Calculated properties

Task: estimate the r2SCAN+rVV10 result for a surface Al atom (bonded to 3 O, and to C of the adsorbate; 0.3 Å above the adsorbate-free surface's top heavy atom) beside intact adsorbed CF2 on bare α-Al2O3(0001) (coverage 0.73 per nm²) (remark: at best metastable, as a reacted form is lower).
Answer: distance from Al to its nearest bonded O neighbour 1.70 Å, longest Al-O bond distance 1.76 Å and distance from surface Al to the bonded C atom of the adsorbate 2.02 Å

Q: What does PBEsol on HSE06 geometries give for Zn on Al's site next to a vacancy of N in wurtzite AlN (space group P63mc) (charge -1, spin 1/2, about Cs symmetry)?
A: The combined contribution of all aluminum atoms to the net spin magnetisation is 0.62 electrons, the combined contribution of all nitrogen atoms to the net spin magnetisation is 0.30 electrons and the combined contribution of all zinc atoms to the net spin magnetisation is 0.08 electrons.

Q: What does ωB97M-V/SMD//B3LYP-D4 give for the aqueous oxidation of the Si-Si bond of SiH2(NH2)-SiH3 (a cluster model of silicon-rich nitride) by HO2⁻ (+3 explicit H₂O, c(etchant) = 1 mol/L, stepwise oxidation, alternative to the most favorable path found) (remark: this method missed its lab check)?
A: The ΔG‡(25 °C, largest rise from reactants or any earlier minimum) is 46.8 kJ mol⁻¹.

Q: What does r2SCAN+rVV10 give for one Zn atom on free-standing monolayer 1H-MoSe2 with O in place of one Se of the upper face (where it lands from above)?
A: The QB(Zn) is 0.22 e, the Hirshfeld atomic spin moment, Zn is 0.00 μB, the total magnetic moment is 0.0 μB and the distance of closest approach between Zn and O atoms is 2.24 Å.

Q: What does PBEsol give for the band of the O-H stretch of hydrogen-bonded OH bonded to two Hf (the lower in wavenumber of 2 such; one mode per cell) at the reacting site after the step O-H* + Si(nPr)Cl3 → O-Si(nPr)Cl2* + HCl on hydroxylated (-111)-oriented monoclinic HfO₂ surface with 2.3 × 10¹⁴ terminal and 2.3 × 10¹⁴ bridging OH per cm² (lateral cell size 1.3 nm²) (remark: not checked against measurements; the product may have lower forms; rough, from few k-points)?
A: The per-cell infrared absorption intensity summed over x and y in the surface plane is 2400 km/mol.

Task: estimate the r2SCAN+rVV10 result for the etch step (*Ge)2SiCl2 → the surface without it + SiCl2(g) (SiCl2 leaving; once the site has reacted with 1 Cl2) on Cl-terminated Si₀.₅Ge₀.₅(100)-(2×1) with one Cl per dimer atom (at the Si that starts bonded to Cl at 2.03, Cl at 2.09, Ge at 2.37 and Ge at 2.43 Å, whose 2.37 Å bond breaks, whose 2.43 Å bond breaks, 1.22 nm² cell) (remark: includes the strain of a crowded layer; its k-points omit Γ, so the gap may be too wide; one random arrangement of the alloy).
Answer: calculated Eg of the thin slab before reaction, surface states included 1.47 eV and calculated HOMO–LUMO gap of the thin slab after the step (including surface states, any gaseous product removed) 0.76 eV

Q: What does G0W0@ωB97X-D3(BJ)//ωB97X-D3(BJ) give for gaseous Ge(OH)(Me-amd) (name: (N,N'-dimethylacetamidinato)(hydroxo)germanium)?
A: The negative of the energy of occupied level 7 relative to vacuum, counted from the highest, degenerate levels grouped is 13.5 eV, the negative of the energy of occupied level 8 relative to vacuum, counted from the highest, degenerate levels grouped is 13.9 eV, the negative of the energy of occupied level 9 relative to vacuum, counted from the highest, degenerate levels grouped is 14.5 eV, the negative of the energy of occupied level 10 relative to vacuum, counted from the highest, degenerate levels grouped is 14.7 eV, the negative of the energy of occupied level 11 relative to vacuum, counted from the highest, degenerate levels grouped is 14.8 eV and the negative of the energy of occupied level 12 relative to vacuum, counted from the highest, degenerate levels grouped is 15.1 eV.

Task: estimate the LAK on r2SCAN geometries result for a Zn atom (bonded to 4 O; 3.82 Å from the defect) (the lower in coupling of 2 such) at interstitial H (charge +1; as a hydroxyl; nearest metals Ga at 2.4 Å, In at 2.5 Å, Zn at 2.6 Å, Zn at 2.7 Å and In at 3.2 Å) in In-Ga-Zn oxide (amorphous, 2:1:3 metal atomic ratio) (remark: such values missed their lab check; a learned potential made the glass; includes a lasting rearrangement of the glass).
Answer: electric quadrupole interaction constant C_Q(⁶⁷Zn) -19.8 MHz

Q: What does HSE06 give for an N dangling-bond site backed by two Si with H added, close to the Si₃N₄/polar-Al₀.₂₅Ga₀.₇₅N interfaces (amorphous Si₃N₄ on Al₀.₂₅Ga₀.₇₅N(000-1) (N face), interface no. 2, 2.6 Å from the interface into the Si₃N₄) (remark: one site in one model)?
A: The total spin magnetic moment (q = 0) is 0.00 μB.

Q: What does PBEsol ΔSCF on r2SCAN+rVV10 geometries give for a Ti atom (in Br3Ti; bonded to 3 Br, and to O and 2 Ru of the surface) of reacted TiBr4 (split into Br3Ti (on O and Ru) and Br (on Ru)) on Ru(0001)-(2×2) with 0.25 ML of O in hcp sites (adsorbed at an areal density of 0.99/nm²) (remark: its lab check passed, but had no case like this; its calibration, in a metal, may not carry over; other products may be lower; less sure for a transition metal in a compound)?
A: The EB(Ti 2p3/2) (EF = 0, calibrated to one experimental line) is 455.01 eV.

Q: What does r2SCAN with semicore states give for a Ga atom (bonded to 4 O at 1.86 to 1.94 Å) in In-Ga-Zn oxide (amorphous, 1:3:2 metal atomic ratio) (melt-quench model no. 6, without defects) (remark: such values missed their lab check; a learned potential made the glass)?
A: The nuclear quadrupole coupling constant C_Q of ⁷¹Ga is 27.8 MHz.

Q: What does r2SCAN give for Ru in solid solution in titanium disilicide (space group Cmcm) (chemical potentials bounded by the elemental phases or spontaneous vacancy formation, competing compounds not considered) (remark: this method missed its lab check; this route is in doubt)?
A: The equilibrium activation energy Q for diffusion via Ti vacancies in the Ti-rich limit, measured from its lowest-energy site is 9.41 eV and the Q (V_Ti mechanism, equilibrium, Si-rich, from the most stable site) is 5.89 eV.

Q: What does r2SCAN+rVV10 give for Sn-doped monoclinic ZrO₂ (P21/c) with 6.25% of cation sites substituted (in-plane cell vectors of the polar phase's (001) plane scaled by 0% biaxial strain, own orientation of lowest energy, one special quasi-random Zr₃₀Sn₂O₆₄ cell) (remark: not checked against measurements)?
A: The smallest pseudocubic lattice constant is 5.057 Å, the intermediate pseudocubic lattice constant is 5.272 Å and the length of the longest pseudocubic cell edge is 5.275 Å.

Task: estimate the HSE06 result for an As vacancy near the Al₂O₃/Ga-terminated GaAs(001) interface (GaAs side of interface 1 (upper cation-terminated (001) face, against Al₂O₃), 1.7 Å deep, coordinated by 4 Ga) (remark: one site in one model; the defect moves or rebonds away from this site).
Answer: total spin magnetic moment (q = +3) 0.00 μB and d(Ga–Ga), shortest across the vacancy in the +3 charge state 2.41 Å

Task: estimate the LC-ωPBE-D3(BJ)/SMD//B3LYP-D4 result for HF-induced splitting of Si(OH)₃-OSi(OH)₃ (SiO₂ model cluster) at its Si–O bond under aqueous conditions (A-type (associative) path, +1 explicit H2O, 1 M etchant) (remark: this method missed its lab check; the change with temperature is unreliable).
Answer: log10(k_Eyring/s⁻¹) per bond at 80 °C with 1 mol/L etchant 1.0

Task: estimate the DD-PBE0 on HSE06 geometries result for Ir on Si's site in alpha-quartz SiO2 (space group P3221) (charge -2, spin 1/2, about C1 symmetry, nucleus: Si with 4 O at 1.58 to 1.65 Å, 2.96 Å from the atom with the most spin) (remark: the isotropic part lacks core polarization).
Answer: Si-29 contact hyperfine constant -9.13 MHz and anisotropic ²⁹Si hyperfine constant b (A∥ = a + 2b) -1.40 MHz

Q: What does HISS give for iridium incorporated on the zinc sublattice (Ir_Zn) in wurtzite zinc(II) oxide (total magnetic moment 2 μB for q = +1 and 3 μB for q = 0) (remark: a lower electronic state was found; one vibration describes it poorly; such barriers missed their lab check, and real ones can be far lower)?
A: The electron capture barrier Eb (classical, CCD, initial charge state q = +1) is 0.53 eV.

Task: estimate the r2SCAN on HSE06 geometries result for the silicon–titanium complex (Si_Zr–Ti_Zr) in m-zirconium oxide (charge -1, spin 1/2, about C1 symmetry, nucleus: Ti with 7 O at 2.01 to 2.37 Å and 1 Si at 2.84 Å, part of the defect and with the most spin).
Answer: ∫(ρ↑ − ρ↓) dV over the atom's Voronoi cell 0.873 electrons

Task: estimate the r2SCAN+rVV10//rev-vdW-DF2 result for the reaction CH3OH* → CH2OH* + H* on Rh(111) precovered with 1.3 hfac per nm² (1.57 nm² cell, hfac: hexafluoroacetylacetonate) (remark: the same calculation in rev-vdW-DF2 missed its lab check on clean surfaces' barriers; the slab's lower magnetic state isn't used; the clean surface's cell may differ in width).
Answer: ΔEa,app (covered − clean), with gas-phase reference states -0.40 eV

Task: estimate the r2SCAN result for an O atom (of a hydroxyl; neighbours In at 2.14 Å (which has 6 O), In at 2.25 Å (6 O), In at 2.30 Å (6 O); H at 0.989 Å; 0.99 Å from the defect) at interstitial H (charge +1; as a hydroxyl; nearest metals In at 2.4 Å, In at 2.6 Å, In at 2.7 Å, In at 2.8 Å and In at 3.1 Å) in In-Ga-Zn oxide (amorphous, 10:1:1 metal atomic ratio) (remark: such values missed their lab check; a learned potential made the glass; the sign means little, as η is near 1).
Answer: nuclear quadrupole coupling constant C_Q of ¹⁷O 4.97 MHz and ηQ 0.98

Task: estimate the r2SCAN result for copper at a Σ = 19 (331)[1-10] symmetrical tilt boundary in an fcc aluminum bicrystal (0.87 nm² per solute atom) (remark: this method missed its lab check).
Answer: min E_seg vs. substitutional solute in bulk Al (E_seg < 0: segregation favored) -0.35 eV

Q: What does r2SCAN+rVV10 on rev-vdW-DF2 geometries give for an ordered monolayer of the phosphonic acid C10H6F17O3P (R-PO(OH)2 → RPO3* + H2, R = 1H,1H,2H,2H-perfluorodecyl) on Ag(111) (clean surface) (2.78 molecules per square nanometre, with 1 in the computational cell) (remark: this kind of calculation missed its lab check; such changes were mostly too negative)?
A: The work function shift ΔΦ on coating is 2.11 eV.

Q: What does HSE06 give for the carbon–magnesium complex (C_O–Mg_Hf) in ordered Hf₀.₅Zr₀.₅O₂ (space group Pc) (polar orthorhombic phase, Hf and Zr in alternate (001) planes, charge -1, spin 1/2, on the O site with 2 Hf and 1 Zr at a mean 2.11 Å, about C1 symmetry, nucleus: O with 2 Zr at 2.10 to 2.21 Å, 1 Mg at 2.17 Å and 1 Hf at 2.18 Å, 2.75 Å from the atom with the most spin)?
A: The p contribution to the site's PAW-sphere spin magnetisation is 0.027 electrons.

Task: estimate the r2SCAN+rVV10 result for the reaction La-O + H2O → La-OH + H-O of one molecule with one La-O bond in glassy La₂O₃ (at one 2.45 Å bond picked for a low transition state, with the attacked La bonded to 6 O, and the leaving O to 4 La at angles of 91°, 102° and 152° to the bond, in the product) (remark: a learned potential made the glass; other bonds change too; the attacked bond doesn't fully break).
Answer: Bader charge on the attacked La atom 2.13 e, net atomic charge of the leaving O from Bader analysis -1.40 e, Bader charge of the molecule-derived O -1.37 e and net Bader charge on the transferring H 0.62 e

Task: estimate the DD-PBE0 on HSE06 geometries result for rhodium incorporated on the gallium sublattice (Rh_Ga) in wurtzite gallium(III) nitride (charge 0, spin 1, about C3v symmetry, nucleus: N with 4 Ga at 1.94 to 1.95 Å, 4.93 Å from the atom with the most spin, mean of 6 alike).
Answer: ¹⁴N isotropic hyperfine coupling constant 1.96 MHz, ¹⁴N dipolar HFCC A_dip (A∥ = A_iso + 2A_dip) 0.33 MHz, ¹⁴N nuclear quadrupole coupling constant -0.19 MHz and ∫(ρ↑ − ρ↓) dV over the atom's Voronoi cell 0.012 electrons

Q: What does ωB97M-V/SMD//B3LYP-D4 give for the aqueous cleavage of the Si-O bond of Si(OH)2F-OSiH3 (a cluster model of SiO2) by OH⁻ (6 further explicit waters, etchant at 1 mol/L, an alternative to the lowest path found, associative path) (remark: this method missed its lab check)?
A: The ΔG‡(25 °C, largest rise from reactants or any earlier minimum) is 58.7 kJ mol⁻¹.

Task: estimate the LDA result for a bilayer of GaSe-type Ga2SSe (S-Ga-Ga-Se from the bottom) on GaS in AbbA BaaB stacking (site order bottom to top, uppercase = anion, coherently strained layers) (remark: not checked against measurements).
Answer: Ev vs. top-surface vacuum level -5.819 eV and conduction band minimum relative to the top vacuum level -3.920 eV

Task: estimate the r2SCAN result for interstitial O at the Σ3 (112)[1-10] symmetric tilt grain boundary in rock-salt TiN (0.88 nm² per solute atom) (remark: not checked against measurements).
Answer: solute-induced change in the work of separation per solute atom in the Rice-Wang model, solute staying where cleavage leaves it (negative = embrittling) 1.16 eV, ΔW_sep (solute at its as-cleaved surface site) 0.21 J m-2 and free-surface segregation energy of an interstitial solute in bulk TiN, solute at its post-cleavage position without relocation (negative if favourable) -4.45 eV

Q: What does r2SCAN+rVV10//rev-vdW-DF2 give for CH₃C(CH)C(CH)CH₃* → CH₃C(C)C(CH)CH₃* + H* on Al/Ru-terminated RuAl(110) (remark: the same calculation in rev-vdW-DF2 missed its lab check; the slab's lower magnetic state isn't used)?
A: The activation energy from the adsorbed reactant is 0.13 eV.

Task: estimate the scalar-relativistic r2SCAN result for an isolated pair of neutral La and Pb atoms (lowest electronic state found, head-on collision, by centre-of-mass energy) (remark: not checked against measurements).
Answer: distance of closest approach r0 at E = 300 eV 1.056 Å, distance of closest approach r0 at E = 1000 eV 0.791 Å and distance of closest approach r0 at E = 3000 eV 0.582 Å

Task: estimate the rev-vdW-DF2 result for a 3-atom Ni cluster on bare Ge(100), with buckled dimers (p(2×2)) (lowest form found, including any reaction with the surface) (remark: the same calculation in r2SCAN+rVV10 missed its lab check; an atom lies within the surface; it reacts with the surface, and a lower structure may well be missing).
Answer: energy per atom to break the cluster up completely into isolated adatoms on the surface -0.21 eV and excess energy per atom relative to the bulk metal 0.22 eV

Task: estimate the r2SCAN result for Be on Ga's site next to Ti on Ga's site in β-Ga2O3 (space group C2/m) (in its lowest form at each charge) (remark: the supercell may bias an open shell's anisotropy; not checked against measurements).
Answer: minimum eigenvalue of the elastic dipole tensor P(q = -1), electron chemical potential at the VBM (positive for a defect that expands the host) -5.6 eV, second-largest principal value of the elastic dipole tensor Pij at q = -1 with the Fermi level at the valence band edge (positive sign for expansion) -3.7 eV and highest principal component of the elastic dipole tensor, P_max (charge state -1, Fermi level at the valence band maximum, positive for expansion of the host) -3.2 eV